Within SevenNet-0 (machine-learned potential), B4In2Mn3V in Cm, #8 is found to have an atomic volume of 10.8 Å³/atom. Within GGA-PBE, Al3Co2 in C2/m, #12 is found to have a computed band gap of 0.00 eV. AlInO3 in R32, #155 was studied in r²SCAN, where its computed band gap equals 3.26 eV. Within DFT-LDA, B4MgTi in P6/mmm, #191 is found to have a C33 of 364.9 GPa and a C44 of 88.97 GPa. Within DFT-LDA, CGe2Si3 in Cm, #8 is found to have a density of states N(E) averaged over approximately E_F ± 0.4 eV of 0.082 states/eV per atom. Within GGA-PBEsol, the (111) face of cuprous oxide in Pn-3m, #224 (4.9 Å thick layer) is found to have an E_vac − E_CBM of 4.44 eV. When Cu2O (Pn-3m) is measured, the electron affinity is 3.1 eV (approximate value). Within MACE-MPA-0 (machine-learned potential), substitutional tin on the aluminum site (site 2 of 4) in Al2InSb3 in P1, #1 (1 out of 8) is found to have a substitution energy of 0.60 eV. The (100) face of tetragonal hafnium dihydride (5.2 Å thick layer) was studied in r²SCAN, where its E_vac − E_F equals 2.65 eV.